* mitrofanovite Pt3Te4: r2SCAN+rVV10 (remark: doubtful: two programs disagree under rev-vdW-DF2) enthalpy of formation -0.42 eV per atom
* NdMnOTe2 (C2/m): PET-OMat-S (machine-learned potential) mean atomic volume 23.0 Å3/atom
* Mg5PdIn2 (I4/mmm), -1% biaxial strain in the (001) plane: mBEEF (remark: doubtful) density of electronic states g(E) within roughly 0.2 eV on either side of the Fermi level 0.315 states/eV per atom
* Ga2InBN4 (P-4m2): DFT-r2SCAN calculated lowest direct bandgap 1.524 eV